Computed values

We ran r²SCAN on Sr2ZrGeO6 (space group No. 225) and found that its gap slope with pressure is 18.5 meV/GPa, its calculated gap slope with log volume is -3.39 eV, its calculated least direct gap slope with log volume is -3.39 eV and its hydrostatic bulk modulus is 184 GPa.